First-principles data

Compound; Space group; System; Functional; N(E) within ~0.2 eV of E_F [states/eV per atom]
AgAl7; R-3m; (11-20) surface, 7.2 Å film; DFT (r2SCAN); 0.354
TiTaMoAl(110) surface; P4mm, tetragonal; 9.2 Å thick layer; GAM; 0.836